Formula & Space group & Method & Remark & Excess enthalpy over a mechanical mixture of R3 LiAlPb2O6 and R3 LiAlSn2O6 [meV/atom] \\
\hline
PbSnAlLiO6 & R3 & DFT (LDA) & doubtful: it includes the strain energy of another functional's geometry & -2.017 \\